First-principles data

bcc tungsten (110) junction with an approximately 10 Å thick melt-quenched W₂C film at the interface, 3 small samples computed, value for the lowest in energy, bottom layer written first and top layer last, close-packed atomic rows parallel / DFT (r2SCAN) (remark: a learned potential made the glass; the film has reacted with the leads) / mean Bader charge of the interlayer's W atoms: 0.64 e / mean Bader charge of the interlayer's C atoms: -1.50 e
~10 Å melt-quenched W₂N barrier between hcp Ru(0001) contacts, 3 small samples computed, value for the lowest in energy, bottom layer written first and top layer last, close-packed atomic rows parallel / DFT (r2SCAN) (remark: a learned potential made the glass) / mean Bader charge of the interlayer's W atoms: 0.84 e / mean Bader charge of the interlayer's N atoms: -1.51 e